Relaxed structures from a DFT study of Bi on Ge's site next to Ga on Ge's site in Ge (Fd-3m)

They can include metastable forms and reference structures, such as a clean host or a free molecule. Learned potentials proposed many of the starting structures, and made any amorphous part.

A periodic cell (BiGaGe254), relaxed in HSE06:
256
Lattice="-11.372 11.372 11.372 11.372 -11.372 11.372 11.372 11.372 -11.372" pbc="T T T"
Ge 8.525 8.529 -8.525
Ge 7.105 7.106 -7.105
Ge 12.795 7.127 -7.086
Ge 9.95 9.951 -7.106
Ge 7.117 12.792 -7.117
Ge 8.529 5.695 -5.675
Ge 14.215 5.686 -5.679
Ge 5.685 8.528 -5.685
Ge 11.369 8.541 -5.671
Ge 8.53 11.372 -5.686
Ge 5.702 14.216 -5.702
Ge 7.104 4.264 -4.262
Ge 12.791 4.262 -4.263
Ge 4.265 7.104 -4.265
Ge 9.949 7.113 -4.256
Ge 7.11 9.948 -4.265
Ge 4.291 12.788 -4.291
Ge 2.885 14.226 -2.886
Ge 2.833 2.843 -2.833
Ge 8.528 2.842 -2.844
Ge 14.214 2.842 -2.842
Ge 5.686 5.684 -2.84
Ge 11.371 5.686 -2.842
Ge 17.058 5.684 -2.841
Ge 2.843 8.522 -2.843
Ge 8.529 8.532 -2.837
Ge 14.212 8.529 -2.841
Ge 5.69 11.369 -2.844
Ge 1.539 12.693 -1.539
Ge 1.415 1.422 -1.415
Ge 7.107 1.422 -1.422
Ge 12.79 1.422 -1.422
Ge 18.481 1.422 -1.418
Ge 4.262 4.264 -1.419
Ge 9.95 4.261 -1.422
Ge 15.634 4.263 -1.421
Ge 1.419 7.106 -1.419
Ge 7.114 7.1 -1.421
Ge 12.791 7.106 -1.421
Ge 4.283 9.93 -1.424
Ge 9.951 9.952 -1.418
Ge 7.111 12.791 -1.423
Ge 4.277 15.636 -1.421
Ge 1.42 18.493 -1.421
Ge 2.843 0.001 0.001
Ge 8.533 0.004 -0.002
Ge 14.209 0.004 0.001
Ge 19.9 0.001 0.003
Ge -0.003 2.844 0.003
Ge 5.685 2.842 0
Ge 11.369 2.841 -0.001
Ge 17.057 2.843 0.001
Ge 2.842 5.685 0.001
Ge 8.533 5.681 0.001
Ge 14.205 5.676 0
Ge -0.002 8.528 0.002
Ge 5.697 8.515 0.003
Ge 11.372 8.529 0.001
Ge 2.87 11.333 0.014
Ge 8.529 11.372 0.003
Bi -0.044 14.173 0.043
Ge 5.694 14.213 0.002
Ge 2.886 17.101 -0.011
Ge -0.002 19.909 0.002
Ge 1.423 -1.418 1.424
Ge 7.117 -1.412 1.423
Ge 12.79 -1.42 1.421
Ge 18.478 -1.421 1.422
Ge -1.421 1.422 1.421
Ge 4.264 1.422 1.422
Ge 9.951 1.422 1.422
Ge 15.636 1.421 1.421
Ge 1.418 4.266 1.421
Ge 7.109 4.261 1.421
Ge 12.787 4.259 1.421
Ge -1.425 7.109 1.425
Ge 4.269 7.099 1.423
Ge 9.95 7.107 1.421
Ge 15.621 7.092 1.422
Ge 1.42 9.936 1.439
Ge 7.107 9.949 1.422
Ge 4.27 12.794 1.421
Ge -1.421 18.485 1.421
Ge 1.539 15.755 1.523
Ga -1.601 12.614 1.601
Ge 2.844 -2.838 2.847
Ge 8.53 -2.843 2.843
Ge 14.208 -2.84 2.842
Ge -0.003 0.001 2.844
Ge 5.686 0.001 2.843
Ge 11.369 0 2.842
Ge 17.058 0 2.842
Ge -2.839 2.845 2.839
Ge 2.837 2.842 2.839
Ge 8.528 2.841 2.842
Ge 14.215 2.843 2.842
Ge -0.001 5.687 2.844
Ge 5.688 5.68 2.842
Ge 11.371 5.686 2.842
Ge -2.845 8.535 2.844
Ge 2.851 8.518 2.843
Ge 8.529 8.529 2.842
Ge 5.686 11.369 2.847
Ge 0.012 11.338 2.877
Ge -2.877 14.228 2.877
Ge 2.87 14.201 2.882
Ge -0.014 17.085 2.882
Ge 7.11 -4.264 4.267
Ge 4.265 -1.419 4.267
Ge 9.95 -1.422 4.265
Ge 15.637 -1.424 4.262
Ge 1.418 1.422 4.263
Ge 7.106 1.422 4.265
Ge 12.795 1.419 4.261
Ge -1.422 4.265 4.265
Ge 4.256 4.264 4.258
Ge 9.948 4.266 4.261
Ge 15.638 4.264 4.261
Ge -4.263 7.109 4.263
Ge 1.42 7.105 4.268
Ge 7.105 7.108 4.262
Ge 12.792 7.11 4.261
Ge -1.406 9.925 4.29
Ge 4.262 9.948 4.267
Ge 9.949 9.96 4.255
Ge -4.29 12.809 4.29
Ge 1.42 12.777 4.28
Ge 7.107 12.794 4.266
Ge -1.439 15.635 4.279
Ge 4.283 15.639 4.286
Ge 14.212 -5.688 5.686
Ge 11.369 -2.857 5.674
Ge 5.685 -2.844 5.687
Ge 2.836 0.001 5.684
Ge 8.525 -0.003 5.686
Ge 14.216 -0.003 5.681
Ge -0.001 2.843 5.687
Ge 5.671 2.84 5.674
Ge 11.37 2.841 5.678
Ge -2.843 5.687 5.686
Ge 2.841 5.684 5.686
Ge 8.525 5.687 5.682
Ge 14.218 5.689 5.681
Ge -5.685 8.531 5.685
Ge -0.003 8.506 5.709
Ge 5.685 8.528 5.687
Ge 11.373 8.546 5.67
Ge -2.845 11.371 5.68
Ge 2.851 11.372 5.697
Ge 8.529 11.373 5.686
Ge -5.709 14.213 5.709
Ge -0.002 14.213 5.688
Ge 5.697 14.212 5.701
Ge 7.114 -7.108 7.115
Ge 12.791 -7.108 7.11
Ge 4.265 -4.264 7.112
Ge 9.949 -4.273 7.102
Ge 1.42 -1.415 7.115
Ge 7.105 -1.424 7.11
Ge 12.796 -1.443 7.089
Ge -1.421 1.421 7.108
Ge 4.255 1.42 7.102
Ge 9.951 1.422 7.102
Ge -4.262 4.264 7.106
Ge 1.42 4.263 7.11
Ge 7.086 4.267 7.089
Ge 12.792 4.264 7.095
Ge -7.106 7.109 7.106
Ge -1.422 7.092 7.123
Ge 4.26 7.108 7.107
Ge 9.945 7.135 7.081
Ge 1.42 9.947 7.11
Ge -4.263 9.952 7.106
Ge 7.105 9.953 7.107
Ge -7.123 12.793 7.123
Ge -1.426 12.79 7.106
Ge 4.269 12.792 7.116
Ge 8.533 -8.53 8.535
Ge 11.371 -5.687 8.53
Ge 8.529 -2.854 8.521
Ge -0.001 0.004 8.535
Ge 5.675 0 8.521
Ge 11.358 -0.039 8.502
Ge -2.842 2.843 8.529
Ge 2.841 2.842 8.53
Ge 8.49 2.829 8.502
Ge -5.682 5.689 8.526
Ge 0 5.676 8.539
Ge 5.679 5.686 8.529
Ge 11.383 5.729 8.486
Ge -8.526 8.534 8.526
Ge -2.843 8.529 8.529
Ge 2.84 8.529 8.532
Ge 8.525 8.534 8.528
Ge -5.687 11.372 8.529
Ge -0.002 11.371 8.528
Ge 5.688 11.373 8.535
Ge 9.849 4.383 9.832
Ge 7.086 7.127 9.948
Ge 9.947 9.954 9.949
Ge 9.951 -7.106 9.954
Ge 7.104 -4.266 9.951
Ge 4.262 -1.425 9.951
Ge 9.933 -1.436 9.952
Ge 1.422 1.422 9.954
Ge 7.092 1.405 9.952
Ge -1.422 4.259 9.957
Ge 4.263 4.262 9.953
Ge -4.262 7.11 9.952
Ge 1.42 7.106 9.953
Ge -7.106 9.954 9.952
Ge -1.422 9.95 9.95
Ge 4.256 9.957 9.951
Ge 8.528 -5.685 11.373
Ge 5.663 -2.866 11.375
Ge 2.844 -0.001 11.373
Ge 8.495 -0.034 11.36
Ge 0 2.841 11.375
Ge 5.684 2.841 11.374
Ge -2.842 5.686 11.373
Ge 2.841 5.686 11.373
Ge 8.49 5.714 11.386
Ge -5.67 8.546 11.371
Ge -0.001 8.529 11.372
Ge 5.671 8.541 11.375
Ge 7.107 -7.107 12.793
Ge 1.422 -1.422 12.793
Ge 7.082 -1.447 12.778
Ge -1.422 1.422 12.793
Ge 4.265 1.418 12.797
Ge -4.262 4.266 12.796
Ge 1.422 4.261 12.793
Ge 7.092 4.263 12.811
Ge -7.081 7.134 12.799
Ge -1.421 7.107 12.794
Ge 4.255 7.113 12.795
Ge 5.686 -5.685 14.215
Ge 2.843 -2.843 14.215
Ge 0.001 0.005 14.211
Ge 5.692 -0.001 14.216
Ge -2.843 2.841 14.216
Ge 2.844 2.842 14.216
Ge -5.682 5.687 14.219
Ge -0.001 5.681 14.211
Ge 5.674 5.695 14.215
Ge 4.266 -1.42 15.635
Ge 1.422 1.422 15.637
Ge -1.421 4.261 15.635
Ge 4.262 4.264 15.64
Ge 1.42 7.1 15.63
Ge 2.843 0 17.058
Ge 0 2.842 17.059
Ge -2.843 5.68 17.056
Ge 1.42 -1.418 18.478
Ge -1.422 1.422 18.48
Ge -0.001 0.001 19.901

A periodic cell (BiGaGe254), relaxed in r2SCAN:
256
Lattice="-11.352 11.352 11.352 11.352 -11.352 11.352 11.352 11.352 -11.352" pbc="T T T"
Ge 8.51 8.514 -8.511
Ge 7.092 7.093 -7.093
Ge 12.773 7.115 -7.073
Ge 9.933 9.933 -7.094
Ge 7.105 12.77 -7.105
Ge 8.514 5.684 -5.666
Ge 14.19 5.677 -5.669
Ge 5.675 8.513 -5.675
Ge 11.349 8.527 -5.661
Ge 8.515 11.352 -5.676
Ge 5.693 14.191 -5.693
Ge 7.091 4.256 -4.255
Ge 12.768 4.255 -4.256
Ge 4.257 7.091 -4.258
Ge 7.098 9.931 -4.258
Ge 4.284 12.766 -4.285
Ge 9.931 7.1 -4.249
Ge 2.881 14.201 -2.882
Ge 2.828 2.838 -2.828
Ge 8.513 2.837 -2.839
Ge 14.189 2.837 -2.837
Ge 5.676 5.674 -2.836
Ge 11.351 5.676 -2.837
Ge 17.028 5.674 -2.836
Ge 2.838 8.507 -2.839
Ge 8.515 8.516 -2.832
Ge 14.187 8.514 -2.836
Ge 5.681 11.349 -2.839
Ge 1.54 12.666 -1.54
Ge 1.413 1.42 -1.413
Ge 7.094 1.419 -1.419
Ge 12.767 1.42 -1.42
Ge 18.448 1.42 -1.416
Ge 4.255 4.256 -1.417
Ge 9.933 4.254 -1.42
Ge 15.607 4.255 -1.418
Ge 1.416 7.094 -1.417
Ge 7.102 7.087 -1.418
Ge 12.769 7.093 -1.418
Ge 4.277 9.911 -1.421
Ge 9.933 9.935 -1.416
Ge 7.098 12.768 -1.421
Ge 4.27 15.608 -1.418
Ge 1.418 18.46 -1.418
Ge 2.838 0.001 0
Ge 8.518 0.005 -0.002
Ge 14.184 0.004 0.001
Ge 19.865 0.001 0.002
Ge -0.003 2.839 0.002
Ge 5.675 2.837 0
Ge 11.349 2.836 -0.001
Ge 17.027 2.838 0.001
Ge 2.837 5.675 0.001
Ge 8.518 5.67 0.001
Ge 14.18 5.666 0
Ge -0.002 8.513 0.002
Ge 5.688 8.499 0.003
Ge 11.352 8.514 0.001
Ge 2.866 11.312 0.013
Ge 8.514 11.352 0.002
Bi -0.048 14.142 0.048
Ge 5.684 14.188 0.002
Ge 2.881 17.072 -0.011
Ge -0.002 19.874 0.002
Ge 1.42 -1.415 1.422
Ge 7.105 -1.409 1.42
Ge 12.767 -1.417 1.418
Ge 18.446 -1.419 1.419
Ge -1.419 1.419 1.418
Ge 4.256 1.42 1.419
Ge 9.933 1.42 1.419
Ge 15.608 1.419 1.418
Ge 1.415 4.258 1.418
Ge 7.096 4.254 1.418
Ge 12.765 4.251 1.419
Ge -1.423 7.096 1.423
Ge 4.261 7.087 1.421
Ge 9.932 7.095 1.418
Ge 15.593 7.079 1.419
Ge 1.416 9.92 1.436
Ge 7.095 9.932 1.419
Ge 4.262 12.772 1.418
Ge -1.419 18.453 1.418
Ge 1.54 15.73 1.524
Ga -1.603 12.587 1.603
Ge 2.839 -2.833 2.842
Ge 8.515 -2.837 2.838
Ge 14.184 -2.836 2.837
Ge -0.003 0.001 2.838
Ge 5.676 0.001 2.838
Ge 11.349 0 2.837
Ge 17.028 0 2.837
Ge -2.834 2.84 2.833
Ge 2.832 2.837 2.834
Ge 8.513 2.836 2.837
Ge 14.19 2.838 2.837
Ge -0.001 5.677 2.839
Ge 5.678 5.67 2.837
Ge 11.351 5.676 2.837
Ge -2.84 8.52 2.84
Ge 2.845 8.504 2.838
Ge 8.514 8.515 2.837
Ge 5.676 11.349 2.841
Ge 0.008 11.319 2.871
Ge -2.871 14.199 2.871
Ge 2.866 14.177 2.878
Ge -0.013 17.057 2.878
Ge 4.248 4.256 4.25
Ge 9.931 9.943 4.247
Ge 7.098 -4.256 4.26
Ge 4.258 -1.416 4.26
Ge 9.933 -1.42 4.257
Ge 15.61 -1.421 4.254
Ge 1.415 1.42 4.255
Ge 7.094 1.419 4.257
Ge 12.772 1.416 4.254
Ge -1.419 4.258 4.257
Ge 9.93 4.259 4.254
Ge 15.611 4.256 4.254
Ge -4.256 7.096 4.256
Ge 1.418 7.093 4.26
Ge 7.092 7.096 4.254
Ge 12.77 7.097 4.254
Ge -1.404 9.907 4.283
Ge 4.254 9.931 4.259
Ge -4.283 12.786 4.283
Ge 1.416 12.754 4.271
Ge 7.095 12.771 4.258
Ge -1.436 15.607 4.271
Ge 4.277 15.611 4.279
Ge 14.187 -5.678 5.676
Ge 11.349 -2.853 5.664
Ge 5.675 -2.839 5.677
Ge 2.832 0.001 5.674
Ge 8.51 -0.003 5.676
Ge 14.191 -0.003 5.671
Ge -0.001 2.838 5.676
Ge 5.66 2.835 5.664
Ge 11.35 2.836 5.668
Ge -2.838 5.676 5.676
Ge 2.836 5.674 5.676
Ge 8.51 5.677 5.671
Ge 14.193 5.679 5.671
Ge -5.675 8.515 5.675
Ge -0.003 8.491 5.699
Ge 5.675 8.513 5.677
Ge 11.353 8.531 5.659
Ge -2.84 11.351 5.67
Ge 2.845 11.352 5.686
Ge 8.514 11.353 5.676
Ge -5.699 14.188 5.699
Ge -0.002 14.188 5.677
Ge 5.688 14.187 5.691
Ge 7.102 -7.096 7.103
Ge 12.769 -7.096 7.097
Ge 4.257 -4.256 7.099
Ge 9.931 -4.265 7.09
Ge 1.418 -1.412 7.103
Ge 7.092 -1.421 7.097
Ge 12.773 -1.441 7.075
Ge -1.419 1.419 7.095
Ge 4.248 1.417 7.09
Ge 9.933 1.42 7.089
Ge -4.254 4.256 7.093
Ge 1.418 4.255 7.097
Ge 7.072 4.259 7.075
Ge 12.77 4.256 7.082
Ge -7.094 7.096 7.094
Ge -1.419 7.079 7.111
Ge 4.252 7.096 7.094
Ge 9.927 7.123 7.067
Ge -4.256 9.935 7.094
Ge 1.418 9.93 7.097
Ge 7.092 9.936 7.094
Ge -7.111 12.771 7.111
Ge -1.423 12.767 7.094
Ge 4.261 12.769 7.103
Ge 8.518 -8.514 8.52
Ge 11.351 -5.677 8.515
Ge 8.514 -2.848 8.506
Ge -0.001 0.004 8.52
Ge 5.665 0 8.506
Ge 11.339 -0.04 8.485
Ge -2.837 2.838 8.514
Ge 2.837 2.837 8.515
Ge 8.474 2.825 8.485
Ge -5.672 5.679 8.511
Ge 0 5.666 8.524
Ge 5.669 5.677 8.513
Ge 11.362 5.72 8.47
Ge -8.511 8.519 8.511
Ge -2.838 8.514 8.514
Ge 2.836 8.514 8.516
Ge 8.51 8.519 8.513
Ge -5.677 11.353 8.514
Ge -0.001 11.351 8.513
Ge 5.678 11.353 8.52
Ge 9.828 4.378 9.812
Ge 9.933 -7.094 9.936
Ge 7.091 -4.259 9.934
Ge 4.255 -1.422 9.934
Ge 9.916 -1.432 9.935
Ge 1.42 1.42 9.936
Ge 7.081 1.402 9.935
Ge -1.419 4.251 9.939
Ge 4.256 4.255 9.935
Ge -4.254 7.097 9.934
Ge 1.418 7.093 9.935
Ge 7.072 7.115 9.931
Ge -7.093 9.936 9.934
Ge -1.419 9.933 9.933
Ge 4.248 9.94 9.934
Ge 9.93 9.936 9.931
Ge 8.481 -0.033 11.343
Ge 8.513 -5.675 11.353
Ge 5.653 -2.861 11.354
Ge 2.839 -0.001 11.353
Ge 0 2.836 11.354
Ge 5.674 2.836 11.354
Ge -2.837 5.676 11.352
Ge 2.837 5.676 11.353
Ge 8.474 5.705 11.365
Ge -5.659 8.531 11.351
Ge -0.001 8.514 11.352
Ge 5.66 8.527 11.355
Ge 7.094 -7.094 12.771
Ge 1.419 -1.419 12.771
Ge 7.069 -1.445 12.756
Ge -1.419 1.42 12.77
Ge 4.258 1.415 12.775
Ge -4.254 4.259 12.774
Ge 1.42 4.254 12.77
Ge 7.081 4.255 12.788
Ge -7.068 7.123 12.776
Ge -1.419 7.095 12.771
Ge 4.248 7.1 12.773
Ge 5.675 -5.676 14.189
Ge 2.838 -2.838 14.189
Ge 0.001 0.005 14.185
Ge 5.681 -0.001 14.192
Ge -2.838 2.836 14.19
Ge 2.839 2.837 14.191
Ge -5.671 5.677 14.194
Ge -0.001 5.67 14.186
Ge 5.665 5.684 14.19
Ge 4.258 -1.417 15.608
Ge 1.419 1.419 15.609
Ge -1.419 4.254 15.607
Ge 4.255 4.256 15.612
Ge 1.418 7.087 15.602
Ge 2.838 0.001 17.028
Ge 0 2.837 17.028
Ge -2.837 5.67 17.026
Ge 1.418 -1.416 18.445
Ge -1.42 1.42 18.447
Ge -0.001 0.001 19.866
